Computed values

amorphous Si3N4 surface with 4.3 NH2 nm⁻² and 4.3 NH nm⁻², bis(ethylcyclopentadienyl)ruthenium adsorbed on a full inhibitor layer of acetic acid (bound by AcOH + NH2* → C2H3O2* + NH3; 4.3 per nm²), less one molecule per cell,, lateral cell area: 1.16 nm² / ωB97M-V//r²SCAN+rVV10 (remark: not checked against measurements; one patch of a glass that a learned potential made; the slab has a lower form) / adsorption energy for molecular (undissociated) adsorption, negative if favourable -1.12 eV
amorphous TiO2 surface bearing 4.1 OH groups per nm², tricarbonyl(trimethylenemethane)ruthenium adsorbed on a full inhibitor layer of aniline (bound by aniline + OH* → C6H6N* + H2O; 2.7 per nm²), less one molecule per cell,, lateral cell area: 1.46 nm² / rev-vdW-DF2//r²SCAN+rVV10 (remark: not checked against measurements; one patch of a glass that a learned potential made) / adsorption energy for molecular (undissociated) adsorption, negative if favourable -0.64 eV
amorphous SiO2 surface bearing 4.1 OH groups per nm², H2 adsorbed on a full inhibitor layer of acetic acid (bound by AcOH + OH* → C2H3O2* + H2O; 3.4 per nm²), lateral cell area: 1.45 nm² / rev-vdW-DF2//r²SCAN+rVV10 (remark: r2SCAN+rVV10 missed its lab check on layers' densities and losses; one patch of a glass that a learned potential made; the slab has a lower form) / adsorption energy for molecular (undissociated) adsorption, negative if favourable -0.11 eV
clean Ru(0001) surface, Hf(NO3)4 adsorbed on a full inhibitor layer of aniline (bound by aniline → C6H6N* + ½ H2; 1.9 per nm²), lateral cell area: 1.57 nm² / rev-vdW-DF2//r²SCAN+rVV10 (remark: not checked against measurements) / adsorption energy for molecular (undissociated) adsorption, negative if favourable -2.97 eV
Si(100)-(2×1), with one H on each dimer atom, carrying the product of Si-H* + MoCl5 → Si-MoCl4* + HCl, H2 adsorbed, lateral cell area: 1.18 nm² / rev-vdW-DF2//r²SCAN+rVV10 (remark: not checked against measurements) / adsorption energy for molecular (undissociated) adsorption, negative if favourable -0.03 eV
amorphous Al2O3 with 7.2 OH per nm², MoO2Cl2 adsorbed on a full inhibitor layer of pyridine (bound by pyridine → pyridine*; 0.9 per nm²), 1.11 nm² cell / r²SCAN+rVV10 (remark: not checked against measurements; one patch of a glass that a learned potential made; the slab has a lower form) / adsorption energy for molecular (undissociated) adsorption, negative if favourable -1.77 eV
clean Co(0001) surface, tricarbonyl(trimethylenemethane)ruthenium adsorbed on a full inhibitor layer of ethanol (bound by EtOH → C2H5O* + ½ H2; 5.4 per nm²), less one molecule per cell,, lateral cell area: 1.47 nm² / optB88-vdW//r²SCAN+rVV10 (remark: not checked against measurements; the reference layer relaxed to a lower form) / adsorption energy for molecular (undissociated) adsorption, negative if favourable -0.64 eV
amorphous WO3, OH coverage 4.1 nm⁻² (native WOx model), MoCl5 adsorbed, lateral cell area: 1.46 nm² / r²SCAN+rVV10 (remark: not checked against measurements; one patch of a glass that a learned potential made) / adsorption energy for molecular (undissociated) adsorption, negative if favourable -1.43 eV
clean Cu(111) surface, 1-hexyne adsorbed, lateral cell area: 0.88 nm² / r²SCAN+rVV10 / adsorption energy for molecular (undissociated) adsorption, negative if favourable -2.04 eV
clean (100) surface of TiN, MoCl5 adsorbed on a full inhibitor layer of aniline (bound by aniline → C6H6N* + ½ H2; 4.5 per nm²), lateral cell area: 1.78 nm² / rev-vdW-DF2//r²SCAN+rVV10 (remark: not checked against measurements; it binds more strongly between the inhibitors; its electronic state is in doubt; the adsorbed precursor is ionized, so this holds only at about one per cell) / adsorption energy for molecular (undissociated) adsorption, negative if favourable -0.95 eV
bare W(110), MoF6 adsorbed on a full inhibitor layer of 3-hexyne (bound by hexyne → C6H9* + ½ H2; 3.4 per nm²), 1.48 nm² cell / r²SCAN+rVV10 (remark: not checked against measurements; the adsorbed precursor is ionized, so this holds only at about one per cell) / adsorption energy for molecular (undissociated) adsorption, negative if favourable -1.33 eV
AlN(0001) surface terminated by NH2 on three quarters of the top Al and by NH3 on the remaining quarter, (1-ethyl-1,4-cyclohexadiene)(ethylbenzene)ruthenium adsorbed, lateral cell area: 1.00 nm² / rev-vdW-DF2//r²SCAN+rVV10 (remark: not checked against measurements; crowded by its periodic images; the polar slab has an unscreened field) / adsorption energy for molecular (undissociated) adsorption, negative if favourable -0.81 eV
clean Mo(110) surface, bis(cyclopentadienyl)dihydridomolybdenum adsorbed on a full inhibitor layer of acetylacetone (enol) (bound by Hacac → C5H7O2* + ½ H2; 3.3 per nm²), less one molecule per cell,, lateral cell area: 1.54 nm² / rev-vdW-DF2//r²SCAN+rVV10 (remark: not checked against measurements) / adsorption energy for molecular (undissociated) adsorption, negative if favourable -0.69 eV
amorphous HfO2 surface bearing 6.7 OH groups per nm², (cyclopentadienyl)trimethoxohafnium adsorbed on a full inhibitor layer of bis(dimethylamino)dimethylsilane (bound by SiMe2(NMe2)2 + H* → SiC4H12N* + C2H7N; 1.7 per nm²), less one molecule per cell,, lateral cell area: 1.19 nm² / HSE06-D3(BJ)//r²SCAN+rVV10 (remark: not checked against measurements; one patch of a glass that a learned potential made) / adsorption energy for molecular (undissociated) adsorption, negative if favourable -2.01 eV
Si0.5Ge0.5(100)-2×1 surface with one hydrogen atom bonded to each end of every dimer, tetrakis(dimethylamido)hafnium adsorbed, lateral cell area: 1.22 nm² / HSE06-D3(BJ)//r²SCAN+rVV10 (remark: not checked against measurements; one random arrangement of the alloy) / adsorption energy for molecular (undissociated) adsorption, negative if favourable -0.83 eV
hydroxylated monoclinic ZrO2(-111), with 4.5 bridging OH per nm², HfCl4 adsorbed on a full inhibitor layer of butanal (bound by butanal + H* → C4H9O*; 3.0 per nm²), less one molecule per cell,, 1.33 nm² cell / r²SCAN+rVV10 (remark: not checked against measurements; includes a rearrangement of the surface) / adsorption energy for molecular (undissociated) adsorption, negative if favourable -2.94 eV